Computed values

formula & system & theory & remark & quadrupole coupling constant C_Q of ¹¹⁵In [MHz] & EFG asymmetry parameter η \\
\hline
low-density a-InGaZnO$_{4}$ (ρ = 4.75 g/cm³) & In atom (with a share of the trapped electrons; neighbours O at 2.13, 2.16, 2.16 and 2.20 Å; nearest metal In at 2.84 Å; 1.89 Å from the defect) at an O vacancy holding one H (charge -1; as H on metal; the missing O was bonded to 3 In; nearest metals In at 1.6 Å, In at 1.9 Å, In at 2.1 Å, Zn at 3.0 Å and Zn at 3.3 Å) & HSE06 on r²SCAN geometries & such values missed their lab check, which had only other elements; a learned potential made the glass; it may ionize in a larger cell; metals trap two of the electrons, and in HSE06 such forms are almost never as stable as charge +1; the sign means little, as η is near 1 & 140 & 0.97 \\